Crystal & System & Functional & Remark & Initial-state In 1s binding-energy shift (relative to its element's mean in the defect-free film) [eV] & Initial-state In 1s binding-energy shift (relative to the same atom without the defect) [eV] \\
\hline
amorphous In-Zn-O with In:Zn = 5:1 & In atom (bonded to 5 O and 1 H; to 6 O without the defect; 2.05 Å from the defect) at an O vacancy holding one H (charge +1; as H on metal; the missing O was bonded to 3 In; nearest metals In at 2.0 Å, In at 2.0 Å, In at 2.2 Å, Zn at 3.3 Å and In at 3.6 Å) & r²SCAN & not checked against measurements; a learned potential made the glass; without the cell's charged background, about 0.2 eV higher per unit of positive charge; with the core hole its sign may differ & -0.01 & 0.65 \\
In-Ga-Zn oxide (amorphous, 5:1:6 metal atomic ratio) & In atom (bonded to 6 O; 3.92 Å from the defect) at an O vacancy holding one H (charge +1; as H on metal; the missing O was bonded to 4 Zn; nearest metals Zn at 1.9 Å, Zn at 1.9 Å, Zn at 1.9 Å, Zn at 2.2 Å and Ga at 3.4 Å) & r²SCAN & not checked against measurements; a learned potential made the glass; without the cell's charged background, about 0.2 eV higher per unit of positive charge; with the core hole its sign may differ & 0.23 & -0.21 \\